Calculated properties

heavily doped InGaZnO4 (R3m) in which 1.4×10²¹ lead atoms per cm³ replace 11.1% of the gallium atoms, periodically doped crystal, Ga and Zn segregated by layer, neutral dopants, cell held at the pristine r2SCAN size and shape, no spin-orbit interaction
functional: LAK on r²SCAN geometries
remark: not checked against measurements; its carriers are neither clearly free nor bound
calculated mean energy of the majority-spin Pb s level in the gap above the valence band edge: 1.42 eV
calculated lower edge of the majority-spin Pb s in-gap level relative to the valence band maximum: 1.32 eV
calculated top of the majority-spin Pb s impurity band in the band gap, measured from the valence band maximum: 1.50 eV
majority-spin in-gap Pb s level occupation: 96 %
Pb character of the majority-spin Pb s level in the band gap: 33 %